Calculated properties

crystal & space group & system & theory & remark & result \\
\hline
In-Ga-O in the amorphous phase (In:Ga at. ratio 1:2) & - & O atom (bonded to 1 In and 2 Ga; 2.69 Å from the defect) (the higher in coupling of 2 such) at an O vacancy holding one H (charge +1; as H on metal; the missing O was bonded to 3 Ga; nearest metals Ga at 1.9 Å, Ga at 2.3 Å, Ga at 2.7 Å, Ga at 2.9 Å and Ga at 2.9 Å) & LAK on r2SCAN geometries & such values missed their lab check; a learned potential made the glass & quadrupole coupling C_Q of ¹⁷O 4.04 MHz \\
amorphous oxide with a metal composition of In:Ga:Zn = 1:3:6 & - & O atom (bonded to 1 In, 1 Ga and 2 Zn; 2.76 Å from the defect) at an O vacancy holding two H (charge +2; as one H on metal and a hydroxyl; the missing O was bonded to 1 Ga and 3 Zn; nearest metals Ga at 1.6 Å, Zn at 2.1 Å, Zn at 2.1 Å, Zn at 2.6 Å and In at 3.4 Å) & r2SCAN meta-GGA & not checked against measurements; a learned potential made the glass; without the cell's charged background, about 0.2 eV higher per unit of positive charge; with the core hole its sign may differ & initial-state O 1s binding-energy shift (relative to its element's mean in the defect-free film) 0.10 eV; initial-state O 1s binding-energy shift (relative to the same atom without the defect) 0.01 eV \\
clean Co(0001) surface & - & C atom (in CO; bonded to O, and to 3 Co of the surface) of the adsorbed product of the step Mo(CO)6 → Mo(CO)5* + CO*, coverage 1.19 per nm² & r2SCAN on r2SCAN+rVV10 geometries & the product may have lower forms & Bader charge of C (ground state) 0.59 e; Bader charge of C (with the core hole, counting its charge) -0.07 e; local spin moment of C (ground state) -0.05 μB; local spin moment of C (with the core hole) -0.14 μB; adsorbate's gain of Bader electrons with the core hole (which overstates the charge transfer) 1.13 \\
monoclinic hafnium oxide & - & substitutional Ba impurity at the Hf site complexed with a substitutional W impurity at the Hf site (BaHf–WHf), charge -1, spin 1/2, about C1 symmetry, nucleus: W with 6 O at 1.76 to 2.11 Å, part of the defect and with the most spin & DD-PBE0 on HSE06 geometries & - & net spin on the atom (in its Voronoi cell) 0.760 electrons \\
cubic nickel monoaluminide & Pm-3m, cubic & random substitution of aluminum by boron, 11.8 per 100 lattice sites, or 24% of the Al sites & DFT (PBEsol) & the lattice partly rebuilt itself on relaxing; not fully relaxed & shortest distance from B to the nearest B 2.24 Å; shortest distance from B to the nearest Al 2.21 Å; shortest distance from B to the nearest Ni 1.94 Å; shortest distance from Al to the nearest Al 2.56 Å; shortest distance from Al to the nearest Ni 2.27 Å; shortest distance from Ni to the nearest Ni 2.29 Å \\
*SiCl3I → *SiCl2I + *Cl on the Co/Si-terminated CoSi2(110) facet & - & - & r2SCAN+rVV10//rev-vdW-DF2 & the same calculation in rev-vdW-DF2 missed its lab check; a lower path, on which other bonds change too, may exist & activation barrier from the adsorbed reactant 1.05 eV; energy of the transition state relative to the gas-phase reactant 0.24 eV \\
gas-phase formation of RuO(OH)3F and HF from RuO(OH)2F2 and H2O by protonolysis & - & - & CCSD(T)//ωB97X-D3(BJ) & the same calculation in ωB97M-V missed its lab check on activation energies; its basis overbinds saddles with such heavy atoms, so the barrier is probably too low & activation enthalpy at 298 K (from separated reactants, singlet path) 12.0 kJ/mol \\
gas-phase dissociative ionization e⁻ + W(O)Et4 → WEt4⁺ (rearranged) + O + 2 e⁻ & - & - & B2GP-PLYP-D3(BJ)//ωB97X-D3(BJ) & not checked against measurements & thermochemical threshold energy at 0 K 12.75 eV \\
amorphous oxide with a metal composition of In:Ga:Zn = 2:1:1 & - & Ga atom (bonded to 4 O; 2.84 Å from the defect) at interstitial H (charge -1; as H on metal; nearest metals Ga at 1.6 Å, In at 2.6 Å, Ga at 2.7 Å, Zn at 2.7 Å and Ga at 2.8 Å) & r2SCAN meta-GGA & not checked against measurements; a learned potential made the glass; usually not the lowest form at this charge; without the cell's charged background, about 0.2 eV higher per unit of positive charge; with the core hole its sign may differ & initial-state Ga 1s binding-energy shift (relative to its element's mean in the defect-free film) 0.07 eV; initial-state Ga 1s binding-energy shift (relative to the same atom without the defect) -0.06 eV \\
layered hexagonal AlN alloyed with Sr and Ge (4.17% and 4.17% of the cation sublattice, respectively), flat layers imposed & - & stress-free, one quasi-random Al44Sr2Ge2N48 cell & DFT (PBEsol) & not checked against measurements & energy relative to the wurtzite phase 239.2 meV per formula unit \\
rock salt-type AlN:Li,Hf (4.17% Li, 8.33% Hf, relative to all cations) & - & stress-free, one quasi-random Al42Hf4Li2N48 cell & HSE06 on r2SCAN+rVV10 geometries & this method missed its lab check & calculated band gap (counting any defect levels) 3.2 eV \\
S diffusion in bulk hcp Ru & - & - & RPBE & the same calculation in r2SCAN missed its lab check & migration barrier of the pair of substitutional S and a vacancy on Ru sites 1.50 eV; migration barrier of the S interstitial or interstitialcy 0.86 eV \\
α-cristobalite SiO2(101) slab with single (Q3) silanols at a coverage of 4.9 nm⁻² & - & surface O atom (bonded to H and Si, and to Ru of the adsorbate; 0.1 Å above the adsorbate-free surface's top heavy atom) beside the adsorbed product of the step O-Ru(EtCp)* + H2O + H2O → O-Ru(OH)* + EtCpH + H2O (earlier: Ru(EtCp)(dmpd) binds at O-H and loses dmpd as Hdmpd; dmpd = 2,4-dimethylpentadienyl), coverage 0.61 per nm² & r2SCAN+rVV10 & the product may have lower forms & bond length O-H 0.96 Å; bond length O-Si 1.65 Å; bond length O-Ru (to the adsorbate) 2.47 Å \\
rutile tin dioxide & P4_2/mnm, tetragonal & substitutional Ir impurity at the Sn site (IrSn), charge +1, spin 1, about D2h symmetry, nucleus: Sn with 6 O at 2.05 to 2.15 Å, 3.73 Å from the atom with the most spin, mean of 4 alike & DD-PBE0 on HSE06 geometries & the isotropic part lacks core polarization & isotropic ¹¹⁹Sn hyperfine coupling a 4.55 MHz; axial ¹¹⁹Sn hyperfine coupling b (A∥ = a + 2b) -1.87 MHz \\
monoclinic HfO2(001) on amorphous SiO2 & - & O atom (bonded to 2 Si at 1.62 to 1.66 Å with an angle of 118°; 5.2 Å from the defect's centre; 1.2 Å into the amorphous SiO2 from the interface) at an O vacancy (charge -1; spin moment 1 μB; 2.5 Å into the monoclinic HfO2 from the interface) in a stack & PBEsol ΔSCF on HSE06 geometries & atoms' shifts narrowly missed their lab check; one small model of the interface & initial-state part of the O 1s shift (relative to the same atom without the defect) -0.24 eV; final-state (screening) part of the O 1s shift (relative to the same atom without the defect) 0.00 eV \\
cleavage of the Al–CH3CH(CH2)CH3 bond in adsorbed Al(CH3CH(CH2)CH3)F2, yielding AlF2* + CH3CH(CH2)CH3*, on Al/Ru-terminated RuAl(110) & - & - & r2SCAN+rVV10//rev-vdW-DF2 & the same calculation in rev-vdW-DF2 missed its lab check; the slab's lower magnetic state isn't used & activation barrier from the adsorbed reactant 0.10 eV; energy of the transition state relative to the gas-phase reactant -2.11 eV \\
GaF3(01-12) surface at a six-coordinate site & - & reaction Ga(C2H5)2* + F* + Zn(C2H5)2(g) → Ga(C2H5)3* + ZnF(C2H5)(g) at a top Ga atom (originally bonded to 6 F), 2.01 nm² cell & rev-vdW-DF2//r2SCAN+rVV10 & not checked against measurements; a state may be metastable & reaction energy of the ligand's uptake -0.17 eV \\
cubic boron arsenide & - & interstitial H atom (H(i)), net spin 0 μB at charge +1 and 1 μB at charge 0 & HISS & such values missed their lab check & emission width at 0 K (electron capture at charge +1) 0.25 eV; emission width at 0 K (hole capture at charge 0) 0.18 eV \\
β-Si3N4 (0001) with surface densities of 6.0 nm⁻² for NH2 and 6.0 nm⁻² for NH & - & N atom (in a molecule with no bond to the surface; bonded to 2 C and Zr; accepting an H bond from N; one of 3 alike) of intact adsorbed ZrCp(NMe2)3, coverage 0.67 per nm² & r2SCAN ΔSCF on r2SCAN+rVV10 geometries & not checked against measurements & core-level N 1s binding-energy shift (relative to N bonded to 2 C and Zr in gaseous ZrCp(NMe2)3, a mean over 3 such atoms) -0.55 eV; initial-state part of the N 1s shift (relative to N bonded to 2 C and Zr in gaseous ZrCp(NMe2)3, a mean over 3 such atoms) 0.26 eV; final-state (screening) part of the N 1s shift (relative to N bonded to 2 C and Zr in gaseous ZrCp(NMe2)3, a mean over 3 such atoms) -0.81 eV \\
HfZrO4 & P-1 & Er on Zr's site, an ordered alloy & HSE06 hybrid DFT & a charge may not be stable; a further charge may be stable; not checked against measurements & highest stable charge 1 e \\
dissociation of adsorbed SiH3CH3 into SiH2CH3* and H* on Si-terminated WSi2(112) (tetragonal phase) bearing 4.8 CH3 per nm² & - & 1.24 nm² cell & RPBE//rev-vdW-DF2 & the surface itself rearranges; the layer rearranges into a higher form than its reference, and a lower one may exist; the barrier may be too low, as DFT didn't follow the whole path; DFT didn't follow the whole path; it binds differently on the clean surface & energy of the transition state less that on the clean surface, both relative to the gas 1.30 eV \\
MoCl4 adsorbed on Si-precovered Mo(321) with 5.4 Si atoms per nm² & - & 1.11 nm² cell & rev-vdW-DF2 & it may split as it lands & net Bader charge on the adsorbate -1.33 e; work function change on adsorption 0.57 eV; highest harmonic wavenumber of the adsorbate 310 cm-1 \\
amorphous oxide with a metal composition of In:Ga:Zn = 1:1:2 & - & O atom (bonded to 1 In, 1 Ga and 2 Zn; 3.03 Å from the defect) at interstitial H (charge -1; as H on metal; nearest metals Ga at 1.7 Å, Zn at 1.8 Å, Zn at 2.3 Å, Ga at 2.4 Å and Ga at 3.5 Å) & LAK on r2SCAN geometries & such values missed their lab check; a learned potential made the glass; usually not the lowest form at this charge & quadrupole coupling C_Q of ¹⁷O 3.14 MHz \\
In-Ga-O in the amorphous phase (In:Ga at. ratio 3:1) & - & In atom (with a share of the trapped electrons; neighbours O at 2.12, 2.18, 2.19, 2.22 and 2.29 Å; nearest metal In at 3.07 Å; 2.4 Å from the defect) at an O vacancy (charge 0; the missing O was bonded to 4 In; nearest metals In at 1.7 Å, In at 2.2 Å, In at 2.4 Å, In at 2.8 Å and In at 3.3 Å) & r2SCAN meta-GGA & a learned potential made the glass; it may ionize in a larger cell & gain of s electrons in the atom's sphere (relative to the same atom without the defect) 0.05 \\